First-principles data

(101)-oriented alpha-cristobalite SiO₂ with 4.9 Q3 Si-OH surface sites per nm², band of the Si-O stretch of OH bonded to Hf and Si (one mode per cell) at the reacting site after the step O-H* + Hf(OEt)4 → O-Hf(OEt)3* + EtOH, 1.6 nm² supercell
functional: PBEsol
remark: the product may have lower forms
mean bond distance of the stretching bonds: 1.654 Å

Si(110) covered with hydrogen except at the reacting site, band of the Ge-Cl stretch of Cl bonded to Ge (one mode per cell) at the reacting site after the step SiHCl3(g) → SiHCl2* + Cl* (at two bonded surface atoms (bare Ge and bare Ge)), 1.3 nm² supercell
functional: rev-vdW-DF2
remark: the product may have lower forms
mean bond distance of the stretching bonds: 2.222 Å

β-Si₃N₄(0001) functionalized with NH₂ at 6.0/nm² and NH at 6.0/nm², band of the N-H stretch of weakly hydrogen-bonded NH bonded to two Si (one mode per cell) at the reacting site after the step N-H* + Hf(OMe)4 → N-Hf(OMe)3* + MeOH, 1.5 nm² supercell
functional: r²SCAN+rVV10
remark: the product may have lower forms
mean bond distance of the stretching bonds: 1.016 Å
Cartesian interatomic force constant along the bond: 40.1 eV/Å²
d(H···N): 2.59 Å

bare ruthenium (0001) substrate, band of the antisymmetric C-H stretch of CH3 bonded to N (2 modes per cell) at the reacting site before the step NMe2* → MeN=CH2* + H* (earlier: NMe2 is adsorbed alone), 1.0 nm² supercell
functional: rev-vdW-DF2
mean bond distance of the stretching bonds: 1.107 Å

hydroxylated m-HfO₂(001) surface at a bridging OH coverage of 7.6 nm⁻², band of the Hf-Cl stretch of Cl bonded to Hf (the higher in wavenumber of 2 such; one mode per cell) at the reacting site before the step O-H* + O-HfCl3* → (O)2HfCl2* + HCl (earlier: HfCl4 binds at O-H and loses Cl as HCl; one surface proton had also moved), 1.1 nm² supercell
functional: r²SCAN+rVV10
mean bond distance of the stretching bonds: 2.376 Å
Cartesian interatomic force constant along the bond: 10.5 eV/Å²

amorphous InGaZnO4 with 6.9 OH per nm², band of the symmetric C-H stretch of CH2 bonded to C and Zn (one mode per cell) at the reacting site after the step O-H* + ZnEt2 → O-ZnEt* + C2H6, 1.2 nm² cell
functional: rev-vdW-DF2
remark: one small patch, and a learned potential made the glass; the product may have lower forms
mean bond distance of the stretching bonds: 1.103 Å